Calculated properties

## wurtzite AlN (P63mc), Na on Al's site, charge +1, spin 3/2, about C3v symmetry, nucleus: N with 4 Al at 1.88 to 1.90 Å, 5.12 Å from the atom with the most spin, mean of 3 alike
PBEsol on HSE06 geometries results
¹⁴N isotropic hyperfine coupling constant: 0.34 MHz
nitrogen-14 anisotropic hyperfine parameter (A∥ − a)/2: 0.68 MHz
¹⁴N nuclear quadrupole coupling constant: -0.09 MHz
spin density integrated over the atom's Voronoi cell: 0.038 electrons